Simulation summary

1. baddeleyite-type hafnium oxide, carbon dopant on an oxygen site adjacent to interstitial hydrogen, O sublattice position coordinated by 3 Hf atoms, mean separation 2.08 Å, total spin magnetization 0 μB (charge state +1), 1 μB (charge state 0): DFT (r2SCAN) (remark: it has rearranged away from the named sites; a lower electronic state was found; one charge is never the lowest (negative U); such values missed their lab check) relaxation energy (charge +1, from the geometry of charge 0) 1.96 eV